Relaxed structures from a DFT study of the reaction O-H* + Ti(OMe)4 → O-Ti(OMe)3* + MeOH (first ligand exchange) on hydroxylated α-Al2O3(0001), with 15.3 bridging OH per nm²

They can include metastable forms, forms that only their symmetry keeps from distorting, and reference structures, such as a clean host or a free molecule. Many lattices were held, and may come from another functional. Learned potentials proposed many of the starting structures, and made any amorphous part.

A slab (49 Al, 4 C, 33 H, 88 O and 1 Ti atoms), relaxed in r2SCAN+rVV10 with the first 35 atoms held:
175
Lattice="12.5758 0 0 -6.2879 10.891 0 0 0 25" pbc="T T F"
Al 0.001 0 6
Al 8.085 1.556 6
Al 3.594 3.112 6
Al -0.897 4.668 6
Al 7.187 6.224 6
Al 2.696 7.78 6
Al -1.796 9.335 6
O 11.002 0.59 6.137
O 1.299 1.069 6.137
O 3.871 1.453 6.137
O 6.511 2.146 6.137
O 9.383 2.625 6.137
O -0.621 3.009 6.137
O 2.019 3.702 6.137
O 4.892 4.181 6.137
O 7.464 4.565 6.137
O -2.472 5.258 6.137
O 0.401 5.737 6.137
O 2.972 6.121 6.137
O 5.612 6.814 6.137
O -4.091 7.293 6.137
O -1.519 7.677 6.137
O 1.121 8.369 6.137
O 3.994 8.848 6.137
O 6.565 9.233 6.137
O -3.37 9.925 6.137
O -0.498 10.404 6.137
O 2.074 10.788 6.137
Al 5.39 1.038 7.002
Al 0.899 2.594 7.002
Al 8.984 4.149 7.002
Al 4.492 5.705 7.002
Al 0.001 7.261 7.002
Al -4.49 8.817 7.002
Al 3.594 10.373 7.002
Al 2.695 0.52 7.277
Al 10.78 2.075 7.281
Al 6.29 3.631 7.277
Al 1.797 5.186 7.28
Al -2.693 6.741 7.28
Al 5.392 8.298 7.278
Al 0.899 9.855 7.277
O 4.272 0.068 8.273
O 6.787 0.559 8.274
O 9.596 0.929 8.28
O -0.215 1.623 8.278
O 2.296 2.117 8.277
O 5.105 2.489 8.275
O 7.87 3.177 8.277
O 10.382 3.669 8.279
O 0.616 4.045 8.279
O 3.378 4.735 8.278
O 5.89 5.226 8.275
O 8.702 5.598 8.277
O -1.111 6.289 8.279
O 1.397 6.787 8.28
O 4.211 7.158 8.279
O 6.973 7.845 8.278
O -3.093 8.338 8.274
O -0.279 8.71 8.279
O 2.48 9.4 8.277
O 4.99 9.892 8.278
O -4.774 10.267 8.276
Al 0.002 -0.001 9.147
Al 3.593 3.112 9.149
Al 7.191 6.219 9.149
Al 2.7 7.781 9.143
Al -1.798 9.335 9.144
Al 8.082 1.556 9.154
Al -0.896 4.667 9.155
Al 5.385 1.044 9.599
Al 0.896 2.595 9.61
Al 8.984 4.143 9.61
Al 4.491 5.705 9.606
Al 0 7.262 9.61
Al -4.493 8.815 9.606
Al 3.592 10.379 9.607
O 2.962 6.344 10.444
O -0.704 10.298 10.436
O 8.349 0.096 10.46
O 11.196 0.477 10.459
O 1.117 0.963 10.461
O 3.87 1.679 10.459
O 6.697 2.033 10.455
O 9.194 2.508 10.462
O -0.619 3.233 10.467
O 2.205 3.59 10.467
O 4.707 4.076 10.461
O 7.466 4.787 10.459
O -2.284 5.142 10.465
O 0.217 5.635 10.468
O 5.805 6.699 10.457
O 8.301 7.185 10.461
O -1.523 7.898 10.453
O 1.318 8.274 10.482
O 3.798 8.754 10.479
O 6.566 9.454 10.458
O -3.189 9.809 10.465
Al 2.699 0.516 11.378
Al 10.78 2.072 11.4
Al 6.295 3.625 11.378
Al 1.8 5.185 11.395
Al -2.691 6.737 11.38
Al 5.402 8.291 11.382
Al 0.856 9.864 11.354
Al 12.562 0.02 11.71
Al 8.068 1.566 11.731
Al 3.573 3.133 11.716
Al -0.916 4.685 11.727
Al 7.168 6.24 11.717
Al 2.688 7.779 11.703
Al -1.818 9.348 11.713
O 6.927 0.427 12.542
O 9.615 1.114 12.522
O 4.239 7.303 12.51
O -0.264 8.885 12.533
H 4.829 0.604 12.613
O -0.412 1.536 12.627
O 2.455 1.993 12.608
O 5.113 2.656 12.568
O 7.655 3.091 12.622
O -2.052 3.561 12.593
H 8.427 3.684 12.65
O 0.627 4.216 12.574
O 3.175 4.654 12.622
O 6.051 5.105 12.612
H 3.925 5.275 12.638
O 8.71 5.77 12.563
O -1.316 6.215 12.624
O 1.557 6.678 12.6
H -0.563 6.834 12.636
O 6.774 7.767 12.622
O -2.931 8.218 12.614
H 7.534 8.376 12.641
O 5.148 9.775 12.599
H 3.113 9.913 12.611
O -4.764 10.432 12.563
O -2.212 10.876 12.619
H 0.338 2.157 12.653
O 2.361 9.302 12.777
H 2.88 1.697 13.419
H -1.743 3.244 13.445
H 6.486 4.8 13.414
H -2.504 7.914 13.42
H -0.083 9.167 13.446
H 5.545 9.445 13.411
H 6.997 0.187 13.475
H 9.778 0.917 13.452
H 5.266 2.966 13.461
H 0.788 4.51 13.471
H 8.874 6.044 13.466
H 1.949 6.488 13.461
H 4.291 7.454 13.458
H -4.601 10.712 13.465
H 11.756 0.475 14.845
O 0.596 9.843 14.896
O 2.999 7.565 14.965
Ti 2.384 9.303 15.015
O 3.519 10.745 14.959
H -1.4 10.015 15.325
C 11.042 0.11 15.593
H 2.821 5.675 15.761
H 4.453 6.37 15.798
C -0.434 10.022 15.844
C 3.387 6.601 15.915
H 5.153 10.099 16.076
H 5.966 0.095 16.354
H 10.915 0.883 16.361
H -0.419 9.224 16.595
O 2.371 9.243 16.848
H 3.208 6.976 16.929
H 8.555 0.365 17.353
C 2.287 10.258 17.812
H 1.378 10.136 18.414
H 3.151 10.206 18.487

A slab (49 Al, 3 C, 29 H, 87 O and 1 Ti atoms), relaxed in r2SCAN+rVV10 with the first 35 atoms held:
169
Lattice="12.5758 0 0 -6.2879 10.891 0 0 0 25" pbc="T T F"
Al 0.001 0 6
Al 8.085 1.556 6
Al 3.594 3.112 6
Al -0.897 4.668 6
Al 7.187 6.224 6
Al 2.696 7.78 6
Al -1.796 9.335 6
O 11.002 0.59 6.137
O 1.299 1.069 6.137
O 3.871 1.453 6.137
O 6.511 2.146 6.137
O 9.383 2.625 6.137
O -0.621 3.009 6.137
O 2.019 3.702 6.137
O 4.892 4.181 6.137
O 7.464 4.565 6.137
O -2.472 5.258 6.137
O 0.401 5.737 6.137
O 2.972 6.121 6.137
O 5.612 6.814 6.137
O -4.091 7.293 6.137
O -1.519 7.677 6.137
O 1.121 8.369 6.137
O 3.994 8.848 6.137
O 6.565 9.233 6.137
O -3.37 9.925 6.137
O -0.498 10.404 6.137
O 2.074 10.789 6.137
Al 5.391 1.038 7.002
Al 0.899 2.594 7.002
Al 8.984 4.149 7.002
Al 4.492 5.705 7.002
Al 0.001 7.261 7.002
Al -4.491 8.817 7.002
Al 3.594 10.373 7.002
Al 2.695 0.517 7.276
Al 10.779 2.076 7.28
Al 6.292 3.632 7.278
Al 1.794 5.189 7.276
Al -2.693 6.742 7.28
Al 5.39 8.298 7.279
Al 0.9 9.854 7.278
O 4.275 0.068 8.28
O 6.787 0.561 8.278
O 9.599 0.932 8.277
O -0.214 1.621 8.279
O 2.296 2.114 8.272
O 5.106 2.487 8.276
O 7.868 3.178 8.28
O 10.381 3.669 8.276
O 0.615 4.042 8.279
O 3.377 4.737 8.272
O 5.89 5.228 8.277
O 8.701 5.598 8.279
O -1.115 6.291 8.277
O 1.399 6.783 8.275
O 4.21 7.156 8.278
O 6.972 7.844 8.282
O -3.094 8.339 8.276
O -0.284 8.714 8.274
O 2.482 9.403 8.277
O 4.992 9.892 8.275
O -4.774 10.268 8.278
Al 3.592 3.117 9.12
Al -1.794 9.332 9.15
Al 6.286 10.888 9.145
Al 8.088 1.557 9.153
Al -0.904 4.667 9.161
Al 7.192 6.219 9.156
Al 2.696 7.781 9.153
Al 5.394 1.036 9.605
Al 0.893 2.599 9.604
Al 8.986 4.152 9.614
Al 4.497 5.713 9.604
Al -0.003 7.267 9.605
Al -4.494 8.807 9.606
Al 3.589 10.371 9.609
O 0.208 5.624 10.443
O 1.31 8.269 10.448
O 8.358 0.124 10.46
O 11.187 0.472 10.459
O 1.117 0.973 10.465
O 3.854 1.672 10.455
O 6.69 2.037 10.468
O 9.197 2.519 10.464
O -0.616 3.225 10.465
O 2.215 3.592 10.457
O 4.713 4.076 10.45
O 7.463 4.789 10.465
O -2.277 5.132 10.47
O 2.976 6.343 10.454
O 5.802 6.7 10.469
O 8.305 7.181 10.465
O -1.52 7.904 10.458
O 3.811 8.741 10.468
O 6.569 9.457 10.463
O -3.19 9.809 10.462
O -0.691 10.301 10.462
Al 1.774 5.213 11.347
Al 2.686 0.505 11.356
Al 10.776 2.073 11.387
Al 6.301 3.632 11.409
Al -2.675 6.725 11.386
Al 5.394 8.289 11.391
Al 0.899 9.853 11.386
Al 3.615 3.122 11.645
Al 12.549 0.009 11.709
Al 8.061 1.577 11.721
Al 7.175 6.24 11.728
Al 2.674 7.801 11.728
Al -1.824 9.359 11.722
Al -0.861 4.666 11.755
O 1.521 6.682 12.524
O 4.052 0.021 12.602
O 6.926 0.448 12.594
H 4.824 0.617 12.623
O 9.598 1.098 12.567
O -0.448 1.516 12.606
O 5.107 2.674 12.558
O 7.675 3.101 12.624
O -1.999 3.547 12.629
H 8.429 3.717 12.644
O 0.703 4.241 12.615
O 3.164 4.632 12.603
O 6.036 5.115 12.611
O 8.719 5.76 12.562
O -1.303 6.206 12.608
H -0.545 6.817 12.631
O 4.215 7.31 12.569
O 6.772 7.764 12.626
O -2.941 8.221 12.605
O -0.284 8.896 12.565
O 2.267 9.323 12.626
O 5.151 9.767 12.611
O -4.76 10.485 12.566
O 2.47 2.099 12.705
H 0.273 2.159 12.657
H 7.539 8.364 12.65
H 3.012 9.949 12.657
H 3.899 5.262 12.754
H 7.287 0.184 13.444
H 3.025 1.731 13.413
H 6.4 4.81 13.448
H -2.551 7.936 13.436
H 5.558 9.475 13.432
H 9.761 1.387 13.466
H 5.064 2.927 13.49
H -1.6 3.284 13.466
H 8.906 5.977 13.476
H 1.58 6.409 13.455
H 4.356 7.574 13.48
H -0.102 9.121 13.477
H -4.606 10.766 13.47
Ti 1.808 3.837 14.088
O 3.454 3.192 14.881
H -0.028 0.853 14.975
O 1.775 5.462 14.974
O 0.71 2.762 15.061
H 3.77 5.857 15.383
H 1.677 0.99 15.5
H 2.653 7.247 15.483
C 0.681 1.458 15.555
C 2.759 6.171 15.68
C 3.63 3.023 16.265
H 3.977 2.004 16.489
H 0.373 1.457 16.608
H 4.387 3.721 16.65
H 2.701 3.194 16.83
H 2.652 6.008 16.759

A slab (49 Al, 3 C, 29 H, 87 O and 1 Ti atoms), relaxed in r2SCAN+rVV10 with the first 35 atoms held:
169
Lattice="12.5758 0 0 -6.2879 10.891 0 0 0 25" pbc="T T F"
Al 0.001 0 6
Al 8.085 1.556 6
Al 3.594 3.112 6
Al -0.897 4.668 6
Al 7.187 6.224 6
Al 2.696 7.78 6
Al -1.796 9.335 6
O 11.002 0.59 6.137
O 1.299 1.069 6.137
O 3.871 1.453 6.137
O 6.511 2.146 6.137
O 9.383 2.625 6.137
O -0.621 3.009 6.137
O 2.019 3.702 6.137
O 4.892 4.181 6.137
O 7.464 4.565 6.137
O -2.472 5.258 6.137
O 0.401 5.737 6.137
O 2.972 6.121 6.137
O 5.612 6.814 6.137
O -4.091 7.293 6.137
O -1.519 7.677 6.137
O 1.121 8.369 6.137
O 3.994 8.848 6.137
O 6.565 9.233 6.137
O -3.37 9.925 6.137
O -0.498 10.404 6.137
O 2.074 10.789 6.137
Al 5.391 1.038 7.002
Al 0.899 2.594 7.002
Al 8.984 4.149 7.002
Al 4.492 5.705 7.002
Al 0.001 7.261 7.002
Al -4.491 8.817 7.002
Al 3.594 10.373 7.002
Al 2.695 0.517 7.276
Al 10.779 2.076 7.28
Al 6.291 3.632 7.279
Al 1.795 5.189 7.276
Al -2.693 6.742 7.28
Al 5.39 8.298 7.279
Al 0.9 9.854 7.278
O 4.275 0.068 8.28
O 6.787 0.561 8.278
O 9.599 0.932 8.277
O -0.214 1.621 8.278
O 2.296 2.114 8.272
O 5.106 2.487 8.277
O 7.869 3.178 8.28
O 10.381 3.669 8.276
O 0.615 4.043 8.278
O 3.378 4.736 8.273
O 5.89 5.227 8.278
O 8.702 5.598 8.279
O -1.115 6.291 8.277
O 1.399 6.783 8.274
O 4.21 7.156 8.278
O 6.972 7.844 8.282
O -3.094 8.339 8.276
O -0.284 8.713 8.274
O 2.482 9.403 8.277
O 4.992 9.891 8.275
O -4.774 10.267 8.278
Al 3.592 3.116 9.122
Al 6.287 10.887 9.145
Al 8.088 1.557 9.153
Al -0.904 4.667 9.16
Al 7.192 6.219 9.156
Al 2.696 7.78 9.151
Al -1.795 9.333 9.15
Al 5.393 1.037 9.606
Al 0.894 2.598 9.604
Al 8.985 4.151 9.614
Al 4.496 5.712 9.605
Al -0.003 7.269 9.603
Al -4.493 8.808 9.607
Al 3.589 10.37 9.609
O 0.208 5.629 10.443
O 1.309 8.267 10.449
O 8.359 0.124 10.46
O 11.186 0.471 10.458
O 1.116 0.971 10.465
O 3.856 1.673 10.455
O 6.69 2.037 10.469
O 9.197 2.52 10.465
O -0.618 3.224 10.461
O 2.215 3.593 10.456
O 4.711 4.077 10.455
O 7.463 4.788 10.466
O -2.277 5.132 10.472
O 2.974 6.342 10.452
O 5.802 6.699 10.468
O 8.306 7.181 10.466
O -1.519 7.904 10.459
O 3.811 8.74 10.466
O 6.569 9.456 10.463
O -3.19 9.81 10.463
O -0.69 10.3 10.462
Al 1.773 5.213 11.346
Al 2.687 0.508 11.362
Al 10.776 2.071 11.386
Al 6.299 3.632 11.409
Al -2.676 6.726 11.386
Al 5.394 8.287 11.392
Al 0.899 9.853 11.385
Al 12.55 0.006 11.709
Al 8.061 1.577 11.721
Al 3.61 3.121 11.651
Al 7.175 6.239 11.727
Al 2.676 7.803 11.725
Al -1.823 9.359 11.72
Al -0.864 4.665 11.75
O 1.529 6.684 12.536
O 4.054 0.015 12.604
O 6.927 0.448 12.596
H 4.823 0.615 12.629
O 9.598 1.1 12.568
O -0.446 1.513 12.604
H 0.279 2.152 12.646
O 5.105 2.673 12.56
O 7.673 3.101 12.625
O -1.993 3.544 12.634
H 8.426 3.717 12.648
O 0.699 4.236 12.595
O 3.155 4.635 12.613
O 6.036 5.115 12.61
O 8.72 5.76 12.564
O -1.298 6.208 12.611
H -0.538 6.818 12.615
O 4.215 7.307 12.565
O 6.772 7.763 12.627
O -2.939 8.22 12.605
H 7.535 8.367 12.65
O -0.283 8.894 12.566
O 2.268 9.325 12.622
O 5.148 9.765 12.609
O -4.761 10.477 12.567
O 2.467 2.082 12.692
H 3.014 9.95 12.655
H 3.895 5.26 12.76
H 7.297 0.181 13.442
H 3.005 1.727 13.42
H 6.398 4.815 13.449
H -2.547 7.938 13.436
H 5.546 9.473 13.434
H 9.76 1.394 13.465
H 5.074 2.915 13.494
H -1.575 3.27 13.459
H 8.9 5.988 13.477
H 1.67 6.429 13.463
H 4.355 7.553 13.481
H -0.102 9.138 13.474
H -4.599 10.752 13.471
Ti 1.776 3.848 14.093
O 3.373 3.121 14.893
H -0.015 0.872 15.012
O 0.609 2.821 15.031
O 1.657 5.439 15.017
H -0.186 6.38 15.05
C 0.578 1.559 15.63
H 1.596 1.156 15.746
C 0.553 5.944 15.736
C 3.625 3.32 16.261
H 0.063 5.143 16.304
H 0.896 6.717 16.434
H 3.957 4.349 16.459
H 0.12 1.622 16.625
H 4.411 2.631 16.6
H 2.731 3.14 16.878

A slab (49 Al, 3 C, 29 H, 87 O and 1 Ti atoms), relaxed in r2SCAN+rVV10 with the first 35 atoms held:
169
Lattice="12.5758 0 0 -6.2879 10.891 0 0 0 25" pbc="T T F"
Al 0.001 0 6
Al 8.085 1.556 6
Al 3.594 3.112 6
Al -0.897 4.668 6
Al 7.187 6.224 6
Al 2.696 7.78 6
Al -1.796 9.335 6
O 11.002 0.59 6.137
O 1.299 1.069 6.137
O 3.871 1.453 6.137
O 6.511 2.146 6.137
O 9.383 2.625 6.137
O -0.621 3.009 6.137
O 2.019 3.702 6.137
O 4.892 4.181 6.137
O 7.464 4.565 6.137
O -2.472 5.258 6.137
O 0.401 5.737 6.137
O 2.972 6.121 6.137
O 5.612 6.814 6.137
O -4.091 7.293 6.137
O -1.519 7.677 6.137
O 1.121 8.369 6.137
O 3.994 8.848 6.137
O 6.565 9.233 6.137
O -3.37 9.925 6.137
O -0.498 10.404 6.137
O 2.074 10.789 6.137
Al 5.391 1.038 7.002
Al 0.899 2.594 7.002
Al 8.984 4.149 7.002
Al 4.492 5.705 7.002
Al 0.001 7.261 7.002
Al -4.491 8.817 7.002
Al 3.594 10.373 7.002
Al 2.695 0.517 7.276
Al 10.779 2.076 7.28
Al 6.292 3.632 7.278
Al 1.794 5.189 7.276
Al -2.693 6.742 7.28
Al 5.39 8.298 7.279
Al 0.9 9.854 7.278
O 4.275 0.068 8.28
O 6.787 0.561 8.278
O 9.599 0.932 8.277
O -0.214 1.621 8.279
O 2.296 2.114 8.271
O 5.106 2.487 8.276
O 7.868 3.178 8.28
O 10.381 3.669 8.277
O 0.615 4.042 8.279
O 3.377 4.737 8.272
O 5.89 5.228 8.277
O 8.702 5.598 8.279
O -1.115 6.291 8.278
O 1.399 6.783 8.274
O 4.21 7.156 8.278
O 6.972 7.844 8.282
O -3.094 8.339 8.276
O -0.284 8.714 8.274
O 2.482 9.403 8.277
O 4.992 9.892 8.275
O -4.774 10.268 8.278
Al 3.592 3.117 9.119
Al -1.794 9.332 9.149
Al 6.286 10.888 9.145
Al 8.088 1.557 9.153
Al -0.904 4.667 9.162
Al 7.192 6.218 9.156
Al 2.696 7.781 9.152
Al 5.394 1.036 9.605
Al 0.893 2.599 9.604
Al 8.986 4.152 9.614
Al 4.496 5.713 9.604
Al -0.003 7.267 9.605
Al -4.494 8.807 9.606
Al 3.589 10.371 9.609
O 4.713 4.076 10.45
O 0.208 5.624 10.443
O 1.31 8.269 10.448
O 8.358 0.124 10.461
O 11.187 0.472 10.459
O 1.116 0.973 10.464
O 3.854 1.672 10.454
O 6.69 2.037 10.469
O 9.197 2.52 10.465
O -0.616 3.225 10.465
O 2.215 3.593 10.457
O 7.463 4.788 10.465
O -2.276 5.131 10.471
O 2.975 6.343 10.453
O 5.802 6.7 10.469
O 8.305 7.181 10.466
O -1.52 7.905 10.458
O 3.81 8.741 10.467
O 6.568 9.457 10.463
O -3.19 9.81 10.461
O -0.691 10.301 10.462
Al 1.774 5.213 11.347
Al 2.686 0.505 11.355
Al 10.776 2.073 11.387
Al 6.3 3.632 11.409
Al -2.675 6.725 11.387
Al 5.394 8.289 11.391
Al 0.898 9.853 11.386
Al 3.615 3.121 11.645
Al 12.548 0.009 11.709
Al 8.061 1.577 11.721
Al 7.175 6.239 11.728
Al 2.674 7.802 11.728
Al -1.824 9.359 11.72
Al -0.86 4.666 11.756
O 1.521 6.682 12.523
O 4.051 0.021 12.601
O 6.927 0.449 12.595
H 4.823 0.618 12.622
O 9.598 1.099 12.567
O -0.447 1.515 12.607
O 5.107 2.674 12.558
O 7.675 3.102 12.624
O -1.997 3.546 12.631
H 8.428 3.719 12.644
O 0.705 4.242 12.616
O 3.165 4.632 12.603
O 6.036 5.115 12.611
O 8.719 5.76 12.563
O -1.303 6.206 12.609
H -0.545 6.818 12.633
O 4.215 7.309 12.568
O 6.772 7.764 12.626
O -2.941 8.222 12.605
H 7.538 8.365 12.649
O -0.286 8.898 12.566
O 2.268 9.324 12.626
O 5.15 9.766 12.61
O -4.76 10.483 12.565
O 2.47 2.099 12.705
H 0.277 2.155 12.657
H 3.013 9.95 12.655
H 3.899 5.262 12.753
H 7.288 0.187 13.446
H 3.023 1.729 13.412
H 6.4 4.81 13.448
H -2.55 7.937 13.436
H 5.553 9.476 13.434
H 9.764 1.387 13.466
H 5.06 2.929 13.489
H -1.596 3.281 13.466
H 8.904 5.98 13.477
H 1.58 6.409 13.455
H 4.357 7.571 13.479
H -0.111 9.14 13.476
H -4.603 10.754 13.47
Ti 1.81 3.838 14.089
O 3.457 3.191 14.879
H -0.015 0.854 14.998
O 1.783 5.464 14.972
O 0.712 2.768 15.065
H 3.775 5.856 15.399
H 2.67 7.258 15.434
H 1.672 1.011 15.577
C 0.673 1.476 15.588
C 2.762 6.188 15.669
C 3.643 3.039 16.263
H 4.013 2.03 16.495
H 0.328 1.499 16.629
H 4.386 3.756 16.64
H 2.714 3.196 16.832
H 2.637 6.063 16.752

A slab (49 Al, 3 C, 29 H, 87 O and 1 Ti atoms), relaxed in r2SCAN+rVV10 with the first 35 atoms held:
169
Lattice="12.5758 0 0 -6.2879 10.891 0 0 0 25" pbc="T T F"
Al 0.001 0 6
Al 8.085 1.556 6
Al 3.594 3.112 6
Al -0.897 4.668 6
Al 7.187 6.224 6
Al 2.696 7.78 6
Al -1.796 9.335 6
O 11.002 0.59 6.137
O 1.299 1.069 6.137
O 3.871 1.453 6.137
O 6.511 2.146 6.137
O 9.383 2.625 6.137
O -0.621 3.009 6.137
O 2.019 3.702 6.137
O 4.892 4.181 6.137
O 7.464 4.565 6.137
O -2.472 5.258 6.137
O 0.401 5.737 6.137
O 2.972 6.121 6.137
O 5.612 6.814 6.137
O -4.091 7.293 6.137
O -1.519 7.677 6.137
O 1.121 8.369 6.137
O 3.994 8.848 6.137
O 6.565 9.233 6.137
O -3.37 9.925 6.137
O -0.498 10.404 6.137
O 2.074 10.788 6.137
Al 5.39 1.038 7.002
Al 0.899 2.594 7.002
Al 8.984 4.149 7.002
Al 4.492 5.705 7.002
Al 0.001 7.261 7.002
Al -4.49 8.817 7.002
Al 3.594 10.373 7.002
Al 2.696 0.52 7.278
Al 10.78 2.076 7.28
Al 6.289 3.63 7.278
Al 1.796 5.186 7.279
Al -2.693 6.742 7.279
Al 5.39 8.299 7.278
Al 0.898 9.854 7.278
O 4.276 0.064 8.276
O 6.789 0.557 8.274
O 9.599 0.932 8.278
O -0.216 1.624 8.279
O 2.295 2.116 8.273
O 5.108 2.487 8.272
O 7.868 3.181 8.283
O 10.38 3.671 8.278
O 0.615 4.043 8.276
O 3.378 4.736 8.277
O 5.89 5.23 8.277
O 8.698 5.597 8.281
O -1.115 6.29 8.278
O 1.398 6.782 8.274
O 4.211 7.158 8.28
O 6.967 7.845 8.283
O -3.095 8.337 8.276
O -0.283 8.71 8.274
O 2.484 9.402 8.28
O 4.991 9.895 8.28
O -4.773 10.267 8.275
Al 0.004 0.004 9.148
Al 8.086 1.552 9.149
Al 3.594 3.108 9.145
Al 7.187 6.222 9.147
Al 2.693 7.778 9.145
Al -1.793 9.332 9.15
Al -0.896 4.667 9.154
Al 5.383 1.034 9.603
Al 0.899 2.6 9.61
Al 8.98 4.15 9.61
Al 4.481 5.703 9.608
Al -0.002 7.258 9.609
Al -4.487 8.82 9.604
Al 3.592 10.375 9.61
O 3.863 1.678 10.444
O 4.715 4.074 10.442
O 1.306 8.27 10.446
O 8.363 0.121 10.461
O 11.187 0.478 10.469
O 1.112 0.968 10.462
O 6.699 2.025 10.452
O 9.196 2.521 10.465
O -0.621 3.233 10.464
O 2.209 3.598 10.459
O 7.446 4.791 10.477
O -2.29 5.144 10.466
O 0.214 5.625 10.456
O 2.974 6.357 10.461
O 5.78 6.693 10.488
O 8.296 7.181 10.455
O -1.521 7.902 10.458
O 3.813 8.742 10.48
O 6.567 9.464 10.451
O -3.186 9.814 10.463
O -0.686 10.299 10.458
Al 2.7 0.526 11.386
Al 10.783 2.078 11.389
Al 6.273 3.6 11.36
Al 1.81 5.187 11.404
Al -2.688 6.74 11.385
Al 5.406 8.31 11.356
Al 0.896 9.856 11.383
Al 12.555 0.028 11.717
Al 8.064 1.579 11.719
Al 3.576 3.143 11.71
Al -0.907 4.69 11.724
Al 7.17 6.248 11.712
Al 2.648 7.79 11.706
Al -1.82 9.36 11.717
O 5.122 2.66 12.53
O 6.94 0.447 12.598
H 4.812 0.618 12.642
O 9.603 1.102 12.566
O -0.426 1.542 12.627
O 2.454 2.006 12.6
O 7.661 3.121 12.605
O -2.044 3.559 12.603
H 8.434 3.715 12.608
O 0.63 4.217 12.58
O 3.233 4.688 12.579
O 8.699 5.77 12.566
O -1.322 6.213 12.619
O 1.51 6.673 12.554
H -0.556 6.817 12.635
O 6.766 7.781 12.578
O -2.947 8.222 12.6
H 7.521 8.397 12.605
O -0.279 8.889 12.561
O 2.272 9.314 12.622
O 5.154 9.761 12.615
H 3.012 9.947 12.639
O -4.77 10.439 12.563
O -2.221 10.882 12.617
H 0.326 2.161 12.659
O 6.044 5.129 12.702
O 4.183 7.333 12.673
H 7.308 0.179 13.444
H 2.847 1.756 13.441
H -1.662 3.285 13.441
H 6.585 4.704 13.388
H -2.555 7.937 13.431
H 4.305 7.919 13.433
H 5.604 9.482 13.42
H 9.778 1.347 13.475
H 5.197 2.911 13.468
H 0.818 4.494 13.481
H 8.859 6.017 13.478
H 1.788 6.466 13.469
H -0.117 9.146 13.469
H -4.596 10.705 13.466
Ti 4.235 5.514 13.924
O 4.764 3.965 14.847
O 2.71 6.043 14.866
H 7.292 7.176 14.886
O 5.317 6.619 15.016
H 7.005 5.538 15.539
C 6.616 6.573 15.509
H 1.992 7.839 15.572
C 2.52 6.943 15.929
C 4.671 3.778 16.237
H 3.484 7.247 16.354
H 5.303 2.935 16.542
H 3.635 3.564 16.531
H 6.658 6.965 16.535
H 1.911 6.473 16.712
H 4.998 4.675 16.78
